DFT results

Formula; System; Functional; Proportion of Au 6s character in the extra electron's orbital in the optimised anion structure [%]; Proportion of Cl 3p character in the extra electron's orbital in the optimised anion structure [%]; Proportion of Au 5d character in the extra electron's orbital in the optimised anion structure [%]; Share of the attached electron's orbital in the relaxed anion not accounted for by the isolated atoms' occupied shells [%]; Root-mean-square (RMS) radius of the orbital occupied by the extra electron in the geometry-optimized anion [Å]
gaseous AuCl; name: gold monochloride; ωB97M-V//ωB97X-D3(BJ); 66; 17; 4; 10; 2.1